Simulation summary

- Tl2ScPaTe4 (P2/m): r2SCAN+rVV10 net magnetic moment μ 0.25 μ_B/atom
- tetragonal CdTlRb2F6 (I4/m, #87): r2SCAN net magnetic moment μ 0.00 μ_B/atom
- tetragonal CuLaON (P4/nmm, #129): r2SCAN net magnetic moment μ 0.25 μ_B/atom
- triclinic Pu3ZnBa4O12 (P-1, #2): r2SCAN+U net magnetic moment μ 0.20 μ_B/atom
- CsPuSn2Br8 (P-1): r2SCAN+rVV10 net magnetic moment μ 0.42 μ_B/atom
- tetragonal GaCo5Y2B2 (P4/mbm, #127): r2SCAN net magnetic moment μ 0.01 μ_B/atom
- EuAmZr2O7 (Imma): r2SCAN net magnetic moment μ 1.09 μ_B/atom
- Cr3TeBr7 (P3m1): r2SCAN+U+rVV10 net magnetic moment μ 0.00 μ_B/atom
- hexagonal Al7Mn5Sc6 (P63/mcm, #193): r2SCAN net magnetic moment μ 0.44 μ_B/atom
- TlCuAsCl6 (C2): r2SCAN+rVV10 net magnetic moment μ 0.00 μ_B/atom
- MgZr3Mn2 (P4/mmm): r2SCAN net magnetic moment μ 0.87 μ_B/atom
- triclinic Fe3MnBi4O12 (P1, #1): r2SCAN+U net magnetic moment μ 0.05 μ_B/atom
- Mo3Ni3C (Fd-3m): r2SCAN net magnetic moment μ 0.10 μ_B/atom
- monoclinic U2MgCs2Te6 (C2/m, #12): r2SCAN+rVV10 net magnetic moment μ 0.36 μ_B/atom
- rhombohedral Cu5Ni12La2 (R-3m, #166): r2SCAN net magnetic moment μ 0.18 μ_B/atom
- tetragonal TcNaRbO4 (I-4, #82): r2SCAN net magnetic moment μ 0.14 μ_B/atom